First-principles data

Formula & Space group & Case & Method & Refractive index at 589 nm, if that lies below the direct gap with spin-orbit coupling & Birefringence at 589 nm, if that lies below the direct gap with spin-orbit coupling \\
\hline
Bi$_{15}$Ba$_{8}$PO$_{48}$ & P312, trigonal & gap: HSE06, wavelength: 589, thickness: 500 & r²SCAN with spin-orbit coupling, by independent particles and with the shift to HSE06's gap, at 589 nm & 2.09 & 0.095 \\
Ba3SiO5 & I4/mcm & gap: HSE06, wavelength: 589, thickness: 500 & r²SCAN with spin-orbit coupling, by independent particles and with the shift to HSE06's gap, at 589 nm & 1.87 & 0.010 \\